Formula  Symmetry  System  Functional  Remark  Result
gas-phase reaction InH2(NEt2) → InH3 + EtN=CHMe  -  -  ωB97M-V//PBE0-D3(BJ) in PySCF  not checked against measurements  enthalpy of activation at 298 K (one step) 122.0 kJ mol⁻¹
an O vacancy near the interface of SiO2 on Si(110)  -  0.2 Å into the amorphous SiO2 from interface 1, at a site bonded to 2 Si  hybrid DFT (HSE06)  one site in one model  integrated spin density in charge state +2 0.00 μB; minimum Si–Si distance across the vacancy (q = +2) 4.74 Å
ScAl3  Pm-3m  N bound to the Sc vacancy  DFT (r2SCAN)  not checked against measurements  log₁₀ cv for 50% N trapping at 100 °C (cv in vacancies per host atom) -4.6; log₁₀ cv for 50% N trapping at 400 °C (cv in vacancies per host atom) -2.9; log₁₀ cv for 50% N trapping at 800 °C (cv in vacancies per host atom) -2.2
gaseous MoH4  -  -  r²SCAN-D4//PBE0-D3(BJ)  -  ΔE(BS singlet − triplet) 52.1 kJ mol⁻¹
amorphous indium gallium zinc oxide with an atomic ratio of In:Ga:Zn = 4:2:3  -  O atom (neighbours Ga at 1.89 Å (which has 5 O), In at 2.08 Å (6 O), In at 2.12 Å (6 O); 2.73 Å from the defect) at interstitial H (charge -1; as H on metal; nearest metals In at 1.7 Å, In at 2.4 Å, In at 3.1 Å, Zn at 3.3 Å and Zn at 3.6 Å)  HSE06 ΔSCF on r²SCAN geometries  not checked against measurements; a learned potential made the glass; usually not the lowest form at this charge; without the cell's charged background, about 0.2 eV higher per unit of positive charge  O 1s BE shift vs. mean O BE of the defect-free film -0.30 eV
interstitial H in a non-crystalline In-Ga-Zn mixed oxide (In:Ga:Zn = 3:1:2 by moles of metal)  -  168-atom supercell, sample 5, EF at the CBM, referenced to ½H2  hybrid DFT (HSE06)  a learned potential made the glass; not checked against measurements  lowest defect formation energy over all sites, charge state +1 -1.11 eV; ΔEf(q = -1) at the lowest-energy site, with q = -1 limited to the hydride 0.95 eV
gaseous HfCl3(NCO)  -  -  PBE0-D3(BJ)  -  magnitude of the dipole moment 0.25 D; energy of the highest-lying occupied molecular orbital -9.38 eV; theoretical HOMO–LUMO gap 7.26 eV; zero-point vibrational energy 44.4 kJ mol⁻¹; standard molar entropy S°_m(298 K) 414 J/(mol K); calculated harmonic wavenumber of the strongest IR absorption band 2357 cm^-1
gas-phase dissociative electron attachment e⁻ + Zr(SMe)4 → Zr(SMe)3⁻ + SMe  -  -  PBE0-D3(BJ)//ωB97X-D3(BJ)  not checked against measurements  reaction threshold energy from thermochemistry at 0 K 2.63 eV